Simulation summary

- ordered TaSnS3.5Se0.5 (P3m1), uniaxial [11-20] strain of -0.75%: HSE06+D3(BJ) calculated band gap 0.00 eV
- NPtTa3 (Pm-3m), using the V3PtN cell parameters: HSE06 calculated band gap 0.00 eV
- In3NP2 (P6_3mc): r²SCANh calculated band gap 0.20 eV
- rock-salt cadmium monosulfide, (110) plane strained biaxially by -1%: HSE06 calculated band gap 1.17 eV; vs measured: unstrained CdS (phase not stated): band gap = 2.4 eV (bulk macrocrystals)